Simulation summary

Li₂CaMgCl₆ (R3) by DFT-r2SCAN → hole mass (harmonic mean over directions) 1.292 m_e
ordered Mg₀.₂Cd₀.₄Hg₀.₄Se (I4̄m2) by r²SCAN+rVV10+SOC → hole mass (harmonic mean over directions) 0.153 m_e
SrPtSO₆ (P312) by DFT (LDA) → hole mass (harmonic mean over directions) 3.942 m_e
CsZnP (P6₃/mmc) by DFT-PBEsol → hole mass (harmonic mean over directions) 0.191 m_e, shear modulus (Hill average) 26.42 GPa, Young's modulus (Hill average) 64.67 GPa, elastic constant C11 100.8 GPa, elastic constant C12 29.61 GPa
RbZn₄P₃ (R3̄m) by PBEsol+U → hole mass (harmonic mean over directions) 0.261 m_e
La3O4I (P4/mmm) by r²SCAN+D3(BJ)-ATM (remark: doubtful) → hole mass (harmonic mean over directions) 2.115 m_e
Rb3Sc2AlSb3H3 (R3) by DFT-PBEsol (remark: doubtful) → hole mass (harmonic mean over directions) 2.344 m_e
MgCdZnTe₃ (P1) by AM05 → hole mass (harmonic mean over directions) 0.262 m_e
BaCaAuP (F4̄3m) by PBEsol+D3 → hole mass (harmonic mean over directions) 0.264 m_e
KCdTlCl₆ (P312) by r²SCAN+SOC (remark: doubtful) → hole mass (harmonic mean over directions) 3.356 m_e
Zn₃SSeTe (Imm2) by mTASK → hole mass (harmonic mean over directions) 0.345 m_e
LiZn₂GaS₄ (I4̄2m) by SOGGA → hole mass (harmonic mean over directions) 0.517 m_e
GaBP₂ (P4̄m2) by DFT-PBEsol (remark: doubtful: the gap is so narrow that the bands may be inverted) → hole mass (harmonic mean over directions) 0.237 m_e
ordered Cs₀.₇₅K₀.₂₅AgO (P1) by DFT-r2SCAN (remark: doubtful) → hole mass (harmonic mean over directions) 0.866 m_e
KNaAsH (P3m1) by r²SCAN+D3(BJ)-ATM → hole mass (harmonic mean over directions) 0.923 m_e
HfSn2GeO8 (Immm) by DFT-PBEsol → hole mass (harmonic mean over directions) 1.597 m_e, shear modulus (Hill average) 92.95 GPa, Young's modulus (Hill average) 241.6 GPa, Poisson's ratio (Hill average) 0.300, longitudinal speed of sound in a polycrystal 6.650 km/s
GaPOS₃ (P1) by DFT-r2SCAN (remark: doubtful: two programs disagree under PBEsol) → hole mass (harmonic mean over directions) 1.521 m_e
CdZn3S2Se2 (Amm2) by r²SCAN+rVV10 → hole mass (harmonic mean over directions) 0.365 m_e
SrCa₅S₂Se₄ (C2/m) by DFT-r2SCAN → hole mass (harmonic mean over directions) 0.494 m_e, highest zone-centre vibration of the computed cell 250.2 cm⁻¹, energy of mixing from Sr3SSe2 and Ca3SSe2 in the Immm structure 8.917 meV/atom
Rb2BaSrI6 (R3) by DFT-r2SCAN → hole mass (harmonic mean over directions) 1.096 m_e, highest zone-centre vibration of the computed cell 117.9 cm⁻¹
CdSnO3 (Cmcm) by WC → hole mass (harmonic mean over directions) 2.700 m_e
NaHgBiS₄ (I4̄) by mTASK → hole mass (harmonic mean over directions) 1.402 m_e
KRhO₂ (P6₃/mmc) by DFT (LDA) → hole mass (harmonic mean over directions) 5.910 m_e
CdIn4P4Se (R3m) by DFT-r2SCAN → hole mass (harmonic mean over directions) 0.189 m_e